Computed values

Calculations on the (Ge_{Al} + V_{N}) complex in w-AlN (charge -3, spin 1/2, about Cs symmetry, nucleus: Al with 4 N at 1.81 to 1.94 Å, 3.27 Å from the atom with the most spin, mean of 2 alike) with r2SCAN on HSE06 geometries (remark: the isotropic part lacks core polarization) yield an isotropic ²⁷Al hyperfine coupling a of -5.14 MHz and an axial ²⁷Al hyperfine coupling b (A∥ = a + 2b) of 0.22 MHz.
Calculations on Hf on Al's site next to a vacancy of Al in θ-Al2O3 (C2/m) (charge 0, spin 1, on the Al site with 4 O at a mean 1.77 Å and the Al site with 4 O at a mean 1.77 Å, about Cs symmetry, nucleus: Al with 6 O at 1.86 to 2.02 Å, 1.89 Å from the atom with the most spin, mean of 2 alike) with DD-PBE0 on HSE06 geometries (remark: the ground state is unsure; the isotropic part lacks core polarization) yield an isotropic ²⁷Al hyperfine coupling a of -11.1 MHz and an axial ²⁷Al hyperfine coupling b (A∥ = a + 2b) of 0.58 MHz.